Simulation summary

Calculations on AlMe2Cl adsorbed on hydroxylated monoclinic ZrO2(-111), with 4.5 bridging OH per nm² (coverage 0.75 per nm², intact) with ωB97M-V//r2SCAN+rVV10 (remark: not checked against measurements; partly dissociated, with a bond stretched by over 18%; counts from the monomer, though the vapour can be largely dimers; a bond of the surface opens) yield an adsorption energy (negative if bound) of -2.93 eV.

Calculations on AlBr3 adsorbed on Mo(111) with optB88-vdW//rev-vdW-DF2 (remark: the same calculation in rev-vdW-DF2 missed its lab check; some starts fell apart, so it may be short-lived) yield an adsorption energy (negative if bound) of -4.10 eV and a formation energy (against Al(s), HBr(g) and H2(g)) of -7.36 eV.

Calculations on CH₃CH₂OH on the (0001) surface of cobalt with r2SCAN+rVV10//rev-vdW-DF2 (remark: the same calculation in rev-vdW-DF2 missed its lab check) yield an adsorption energy (negative if bound) of -0.78 eV and a formation energy (against CH4(g), H2O(g) and H2(g)) of 1.06 eV.

With r2SCAN+rVV10, we obtain for SiF₄ on bare, buckled-dimer Si₀.₅Ge₀.₅(100) with p(2×2) periodicity (molecular adsorption, coverage 0.82 nm⁻²) (remark: this method missed its lab check; one random arrangement of the alloy; at best metastable, as a reacted form is lower in r2SCAN+rVV10) an adsorption energy (negative if bound) of -0.32 eV.

With r2SCAN+rVV10, we obtain for acetylacetone (enol) adsorbed on bare Si(100), with buckled dimers (p(2×2)) (molecular adsorption, coverage 0.85 nm⁻²) (remark: this method missed its lab check; at best metastable, as a reacted form is lower in r2SCAN+rVV10) an adsorption energy (negative if bound) of -2.52 eV.

With optB88-vdW//rev-vdW-DF2, we obtain for TaCl₅/Al₃Ta(110) (Al-terminated) (remark: the same calculation in rev-vdW-DF2 missed its lab check) an adsorption energy (negative if bound) of -2.33 eV and a formation energy (against Ta(s), HCl(g) and H2(g)) of -6.64 eV.

Calculations on AlMe3 adsorbed on bare anatase TiO2(001) (coverage 0.78 per nm², intact) with rev-vdW-DF2//r2SCAN+rVV10 (remark: not checked against measurements; the real surface's reconstruction is left out; counts from the monomer, though the vapour can be largely dimers; at best metastable, as a reacted form is lower in r2SCAN+rVV10; a bond of the surface opens) yield an adsorption energy (negative if bound) of -2.12 eV.

Calculations on BH₂OC(CF₃)(CHC(CF₃)(O))/Ir(111) with optB88-vdW//rev-vdW-DF2 (remark: the same calculation in rev-vdW-DF2 missed its lab check; a bond is so stretched that an adsorbate may be little more than its pieces; some starts fell apart, so it may be short-lived) yield an adsorption energy (negative if bound) of -1.88 eV and a formation energy (against BH3(g), H2O(g), CH4(g), HF(g) and H2(g)) of 6.09 eV.